First-principles data

| compound | space group | system | method | remark | result |
|---|---|---|---|---|---|
| monoclinic CsSiTe3 | No. 9 | Bi(Si) (site 1 of 2), 1 in 8 | HSE06 hybrid DFT | doubtful: it includes the strain energy of another functional's geometry | substitution energy E_sub 1.08 eV |
| cubic double perovskite Sr2AlNbO6 | - | Hg(Al), 1 in 4 | DD-RSH-CAM | doubtful | calculated largest gap near E_F 2.889 eV; M_tot per cell 1 Bohr magnetons; maximum atom-resolved spin moment 0.263 Bohr magnetons |